Calculated properties

Q: What does r2SCAN+rVV10 give for the band of the O-H stretch of weakly hydrogen-bonded OH bonded to Si (2 modes per cell) at the reacting site before the step O-HfCl3* + MeNH2 → O-HfCl2(NHMe)* + HCl (earlier: HfCl4 binds at O-H and loses Cl as HCl) on OH-terminated α-cristobalite SiO$_{2}$(101) with 4.9 single Si-OH groups per nm² (simulation cell of 1.6 nm²) (remark: such values missed their lab check in r2SCAN+rVV10)?
A: The harmonic wavenumber (intensity-weighted mean) is 3780 cm-1 and the harmonic wavenumber with D in place of H is 2754 cm-1.